Calculated properties

Crystal, System, Theory, Distance between the Zn and Cl atoms that become bonded in the reaction [Å], Zn-Cl Mayer bond order (bond formed by the reaction)
intermediate formed when MoOCl3 undergoes gas-phase ligand exchange with Zn(C2H5)2 to yield MoO(C2H5)Cl2 and Zn(C2H5)Cl, "doublet, with both the old and the new bonds, off the path", ωB97X-D3(BJ), 2.53, 0.31